{"formula": "Nb3Si2", "sg": "P4/mbm", "case": "Na dopant on a Si site (Na_{Si}), sublattice concentration 1/12", "xc": "PBEsol", "near-Fermi-level density of states (DOS, window half-width ≈ 0.4 eV) [states/eV per atom]": 0.553}